Compound & Case & Method & Remark & Result \\
\hline
a-InZnO (In:Zn = 1:3) & Zn atom (bonded to 4 O; 3.44 Å from the defect) at an O vacancy holding one H (charge -1; as H on metal; the missing O was bonded to 2 In and 2 Zn; nearest metals Zn at 1.8 Å, In at 2.0 Å, In at 2.3 Å, Zn at 2.4 Å and Zn at 3.3 Å) & HSE06 on r²SCAN geometries & such values missed their lab check; a learned potential made the glass; it may ionize in a larger cell; metals trap two of the electrons, and in HSE06 such forms are almost never as stable as charge +1 & quadrupole coupling C_Q of ⁶⁷Zn -17.6 MHz \\
amorphous In-Ga-Zn-O (In:Ga:Zn = 5:1:3) & Zn atom (bonded to 5 O; 2.63 Å from the defect) at interstitial H (charge -1; as a hydroxyl; nearest metals Ga at 2.4 Å, Ga at 2.6 Å, Zn at 2.6 Å, In at 2.7 Å and In at 2.8 Å) & LAK on r²SCAN geometries & such values missed their lab check; a learned potential made the glass; it may ionize in a larger cell; metals trap two of the electrons, and in HSE06 such forms are almost never as stable as charge +1; includes a lasting rearrangement of the glass & quadrupole coupling C_Q of ⁶⁷Zn -11.8 MHz \\
low-density a-InGaZnO4 (ρ = 4.75 g/cm³) & Zn atom (bonded to 4 O; 3.77 Å from the defect) at interstitial H (charge -1; as a hydroxyl; nearest metals Ga at 2.3 Å, Zn at 2.5 Å, Ga at 2.7 Å, Ga at 2.8 Å and Zn at 3.0 Å) & LAK on r²SCAN geometries & such values missed their lab check; a learned potential made the glass; it may ionize in a larger cell; metals trap two of the electrons, and in HSE06 such forms are almost never as stable as charge +1; includes a lasting rearrangement of the glass & quadrupole coupling C_Q of ⁶⁷Zn 38.7 MHz \\
amorphous In-Ga-Zn-O (In:Ga:Zn = 1:1:2) & Zn atom (bonded to 4 O; 3.85 Å from the defect) at interstitial H (charge -1; as H on metal; nearest metals Zn at 1.7 Å, Zn at 1.7 Å, Ga at 2.5 Å, Zn at 3.0 Å and Ga at 3.2 Å) & r2SCAN & such values missed their lab check; a learned potential made the glass; usually not the lowest form at this charge & quadrupole coupling C_Q of ⁶⁷Zn -19.7 MHz; field-gradient asymmetry η 0.35 \\
a-GaZnO (Ga:Zn = 1:1) & Zn atom (bonded to 4 O; 3.99 Å from the defect) at an O vacancy (charge +2; the missing O was bonded to 1 Ga and 2 Zn; nearest metals Ga at 1.8 Å, Zn at 2.1 Å, Zn at 2.2 Å, Ga at 3.2 Å and Zn at 3.5 Å) & r2SCAN & such values missed their lab check; a learned potential made the glass & quadrupole coupling C_Q of ⁶⁷Zn 21.4 MHz; field-gradient asymmetry η 0.68 \\
amorphous In-Ga-Zn-O (In:Ga:Zn = 3:1:2) & Zn atom (bonded to 4 O; 3.18 Å from the defect) at interstitial H (charge -1; as H on metal; nearest metals Zn at 1.7 Å, In at 1.9 Å, Ga at 2.4 Å, Zn at 3.2 Å and In at 3.3 Å) & r2SCAN & such values missed their lab check; a learned potential made the glass; usually not the lowest form at this charge & quadrupole coupling C_Q of ⁶⁷Zn 24.7 MHz; field-gradient asymmetry η 0.51 \\
amorphous In-Ga-Zn-O (In:Ga:Zn = 5:1:6) & Zn atom (bonded to 4 O at 1.93 to 2.09 Å), defect-free, quenched sample 3 & HSE06 on r²SCAN geometries & such values missed their lab check; a learned potential made the glass & quadrupole coupling C_Q of ⁶⁷Zn -18.2 MHz \\
amorphous In-Ga-Zn oxide (In:Ga:Zn = 1:1:4) & Zn atom (bonded to 3 O and 1 H; to 4 O without the defect; 1.77 Å from the defect) at an O vacancy holding one H (charge +1; as H on metal; the missing O was bonded to 1 In and 3 Zn; nearest metals Zn at 1.7 Å, Zn at 1.9 Å, In at 2.2 Å, Zn at 2.5 Å and Ga at 3.6 Å) & LAK on r²SCAN geometries & such values missed their lab check; a learned potential made the glass & quadrupole coupling C_Q of ⁶⁷Zn -19.3 MHz \\
amorphous In-Ga-Zn-O (In:Ga:Zn = 2:1:1) & Zn atom (bonded to 4 O; 2.53 Å from the defect) at interstitial H (charge -1; as H on metal; nearest metals Ga at 1.8 Å, In at 2.0 Å, Zn at 2.5 Å, In at 3.1 Å and Ga at 3.2 Å) & HSE06 on r²SCAN geometries & such values missed their lab check; a learned potential made the glass; usually not the lowest form at this charge & quadrupole coupling C_Q of ⁶⁷Zn 34.2 MHz \\
amorphous In-Ga-Zn-O (In:Ga:Zn = 2:1:2) & Zn atom (bonded to 4 O; 3.90 Å from the defect) at interstitial H (charge -1; as H on metal; nearest metals Zn at 1.8 Å, In at 1.8 Å, Zn at 3.0 Å, Ga at 3.0 Å and In at 3.0 Å) & HSE06 on r²SCAN geometries & such values missed their lab check; a learned potential made the glass; usually not the lowest form at this charge; includes a lasting rearrangement of the glass; the sign means little, as η is near 1 & quadrupole coupling C_Q of ⁶⁷Zn -17.6 MHz \\
amorphous In-Ga-Zn oxide (In:Ga:Zn = 1:3:6) & Zn atom (bonded to 4 O at 1.90 to 2.14 Å), defect-free, quenched sample 4 & HSE06 on r²SCAN geometries & such values missed their lab check; a learned potential made the glass & quadrupole coupling C_Q of ⁶⁷Zn 27.4 MHz \\
amorphous In-Ga-Zn-O (In:Ga:Zn = 1:3:2) & Zn atom (bonded to 4 O; 3.06 Å from the defect) at an O vacancy holding one H (charge -1; as H on metal; the missing O was bonded to 1 In and 2 Ga; nearest metals Ga at 1.8 Å, Ga at 2.0 Å, Ga at 2.8 Å, In at 3.0 Å and Zn at 3.3 Å) & r2SCAN & such values missed their lab check; a learned potential made the glass; metals trap two of the electrons, and in HSE06 such forms are almost never as stable as charge +1; includes a lasting rearrangement of the glass & quadrupole coupling C_Q of ⁶⁷Zn 19.9 MHz; field-gradient asymmetry η 0.31 \\